Simulation summary

- Sr2SnZrO6 [Pmm2], at 12 GPa: DFT (PBEsol) first-shell Sn bond distance (max.) 2.017 Å, ΔV/V0 -6.345 %
- MnSnTa2O8 [C2/m], ε_biax = +0.8% in the (100) plane: DFT (PBEsol) first-shell Sn bond distance (max.) 2.081 Å, strain perpendicular to the (100) plane -0.749 %
- Sn3GeO8 [C2/m], under uniaxial strain of -4.5% in the [100] direction: DFT (PBE) first-shell Sn bond distance (max.) 2.111 Å, mean transverse strain ε_trans 1.520 %
- Ag2CuSn [P21/m], ε_biax = -2.25% in the (010) plane: r2SCAN meta-GGA first-shell Sn bond distance (max.) 3.214 Å, strain perpendicular to the (010) plane 2.689 %
- Cu4In3Sn [Pmm2]: DFT (PBE) first-shell Sn bond distance (max.) 2.826 Å
- SnGeSiS6 [Cc], -1% biaxial strain in the (001) plane: r2SCAN meta-GGA first-shell Sn bond distance (max.) 2.445 Å, strain perpendicular to the (001) plane 0.838 %
- SnPtS4 [P2/m], ε_biax = -1% in the (100) plane: PBE+D3(BJ) first-shell Sn bond distance (max.) 2.568 Å, strain perpendicular to the (100) plane 1.479 %
- TaSiCSn [Pmm2]: DFT (PBEsol) first-shell Sn bond distance (max.) 2.162 Å
- Pt3Zn3Sn2 [Pmm2], -2% biaxial strain in the (010) plane: DFT (PBEsol) first-shell Sn bond distance (max.) 3.226 Å, strain perpendicular to the (010) plane 2.840 %
- SnTiMoTe6 [Cm], ε_biax = -1% in the (001) plane: rev-vdW-DF2 first-shell Sn bond distance (max.) 3.026 Å, strain perpendicular to the (001) plane 0.418 %
- Sn2GeC [I212121], +1.2% biaxial strain in the (001) plane: DFT (PBEsol) first-shell Sn bond distance (max.) 2.773 Å, strain perpendicular to the (001) plane -1.497 %
- SnGeTe4 [Cmc21], +0.75% biaxial strain in the (010) plane: rev-vdW-DF2 first-shell Sn bond distance (max.) 3.084 Å
- Ag3Cu3Sn2 [Pm], -2% biaxial strain in the (100) plane: DFT (PBE) first-shell Sn bond distance (max.) 3.201 Å, strain perpendicular to the (100) plane 3.033 %
- SnGe6Si [Cm], ε_biax = -3% in the (001) plane: DFT (PBEsol) first-shell Sn bond distance (max.) 2.577 Å, strain perpendicular to the (001) plane 2.106 %
- WSnO4 [Pnna], ε_biax = +1.2% in the (010) plane: r2SCAN meta-GGA first-shell Sn bond distance (max.) 2.381 Å, strain perpendicular to the (010) plane -0.681 %
- SnSi3CGe3 [Cm], +1% uniaxial strain along [100]: DFT (PBEsol) first-shell Sn bond distance (max.) 2.257 Å, mean transverse strain ε_trans -0.230 %